* (0001) surface of β-Si3N4 covered with 6.0 F/nm² and 6.0 NH/nm², ligand transfer F* + In(CH3)3 → CH3* + InF(CH3)2, which hands CH3 to a top Si atom (originally bonded to 3 N and 1 F), 1.50 nm² supercell: HSE06-D3(BJ)//r²SCAN+rVV10 (remark: not checked against measurements) adsorption energy before reaction (negative if bound) -0.64 eV, reaction energy (from the separated reactants to the separated products) 0.37 eV, reaction energy (from the separated reactants to the adsorbed products, before desorption) -0.43 eV, desorption energy of the gaseous product 0.80 eV
* α-cristobalite SiO2(101) with 4.9 single silanols per nm², etch step F2(g) → F (near the surface, with no covalent bond to it) + F (on the site's own Si), with none of the surface's bonds parted, where F isn't free, but shares its unpaired electron with O, 2.1 Å away (the first reaction of F2 near the Si-O back bond of (*O)3SiF), 1.63 nm² cell: HSE06-D3(BJ)//r²SCAN+rVV10 (remark: not checked against measurements) adsorption energy before reaction (negative if bound) -0.08 eV
* bare (10-10) face of hexagonal wurtzite ZnO, ligand transfer O* + POCl3 → O-POCl2* + Cl*, which hands Cl to a top Zn atom (originally bonded to 3 O), 1.34 nm² supercell: ωB97M-V//r²SCAN+rVV10 (remark: not checked against measurements) adsorption energy before reaction (negative if bound) -1.13 eV, reaction energy (from the separated reactants to the product) -3.72 eV
* clean GaAs(001) with the c(4×4)β reconstruction, reaction As(CH3)3(g) → As(CH3)2* + CH3* (dissociative adsorption) at the two atoms of one dimer (bare As and bare As), the block's central dimer, A_cell = 1.28 nm²: HSE06-D3(BJ)//r²SCAN+rVV10 (remark: not checked against measurements) adsorption energy before reaction (negative if bound) -0.80 eV, reaction energy (from the separated reactants to the product, at the best site found) -0.98 eV
* Ge(001)-(2×1):Cl surface, apart from the reacting sites, reaction Si3H8(g) → SiH(SiH3)2* + H* (dissociative adsorption) at the two atoms of one dimer (bare Ge and bare Ge), 2.56 nm² supercell: HSE06-D3(BJ)//r²SCAN+rVV10 with a ωB97M-V cluster correction (remark: not checked against measurements) adsorption energy before reaction (negative if bound) -0.99 eV, reaction energy (from the separated reactants to the product) -1.98 eV
* BaF2 (111), ligand transfer F* + Hacac → acac* + HF, which hands acac to a top Ba atom (originally bonded to 7 F), 1.48 nm² supercell: r²SCAN+rVV10 (remark: not checked against measurements) adsorption energy before reaction (negative if bound) -0.85 eV, reaction energy (from the separated reactants to the separated products) 0.26 eV, reaction energy (from the separated reactants to the adsorbed products, before desorption) -0.54 eV, desorption energy of the gaseous product 0.80 eV
* H-covered Si(001)-2×1, reaction GeH3SiH3(g) + H* → SiH3* + GeH4(g) (exchange with a surface group; the molecule's Si atom gives one of its own H atoms to the leaving group, and takes the surface's) at a surface Ge atom next to Si, 2.36 nm² cell: HSE06-D3(BJ)//r²SCAN+rVV10 with a CCSD(T) cluster correction (remark: not checked against measurements) adsorption energy before reaction (negative if bound) -0.51 eV, reaction energy (from the separated reactants to the separated products) -0.37 eV, reaction energy (from the separated reactants to the adsorbed products, before desorption) -0.58 eV, desorption energy of the gaseous product 0.21 eV
* fluorinated α-phase Al2O3(0001) with 10.2 F per square nanometre, ligand transfer F* + Al(C2H5)3 → C2H5* + AlF(C2H5)2, which hands C2H5 to a top Al atom (originally bonded to 2 O and 2 F), 1.37 nm² supercell: HSE06-D3(BJ)//r²SCAN+rVV10 (remark: not checked against measurements; the starting site has a lower form) adsorption energy before reaction (negative if bound) -1.49 eV, reaction energy (from the separated reactants to the separated products) -0.56 eV, reaction energy (from the separated reactants to the adsorbed products, before desorption) -1.73 eV, desorption energy of the gaseous product 1.17 eV